DFT results

Q: What does PBE+D3(BJ) give for trigonal MoVS2Se2 (P3m1)?
A: The lattice constant a is 3.213 Å and the c lattice constant is 12.15 Å.

Q: What does PBEsol+D3(BJ) give for neutral antisite Cd on the As sublattice (Cd_As) (4-fold site) in trigonal ordered Ba0.5Sr0.5Cd2As2 (P-3m1) (calculated in a cell of 30 atoms) (remark: doubtful: a missing or small moment may come from starting with too little spin, or none)?
A: The net spin magnetisation per cell is 0.000 Bohr magnetons and the maximum atom-resolved spin moment is 0.000 Bohr magnetons.

Task: estimate the PBEsol result for the (010) surface of Cu2SnS3 (Cc) (11.4 Å film).
Answer: specific surface energy 0.50 J/m²

Task: estimate the r2SCAN result for a neutral O vacancy (V_O) in orthorhombic Ca3GeO (Imma) (30-site supercell, all Δμ = 0 relative to the elemental phases).
Answer: energy of formation 7.30 eV